BEEF-vdW gives AlSc₂Bi₂N₅ in #160 a DOS near E_F (about ±0.2 eV) of 0.160 states/eV per atom. HISS gives Li₂W₃ in #139 a DOS near E_F (about ±0.4 eV) of 0.578 states/eV per atom. PET-OMAD-S (machine-learned potential) predicts that VGe2 in I4/mmm has an E_f of -0.21 eV per atom. DFT (PBEsol) gives AlTiC₂ in #156 (in the unit cell of WAlC₂) (remark: doubtful: two programs disagree under PBEsol) a net spin moment of 0.20 μ_B/atom.